Calculated properties

Crystal	Case	Method	Result
the first intermediate in the aqueous cleavage of the B-N bond of B(NH2)(OH)-NHB(NH2)2 (a cluster model of boron nitride) by HF	3 further explicit waters, etchant at 1 mol/L, associative path; at this point: adduct	B3LYP-D4/C-PCM	B–N_LG distance (LG: leaving group) 1.496 Å; new B–F bond length 1.448 Å; angle between the newly formed bond and the leaving-group bond 112 deg
gaseous B(NH2)(NHtBu)2	name: aminobis(tert-butylamino)borane	ωB97X-D3(BJ)	centre-to-ligand B–N distance 1.438 Å; smallest N–B–N bond angle 117 deg; largest nitrogen–boron–nitrogen bond angle 122 deg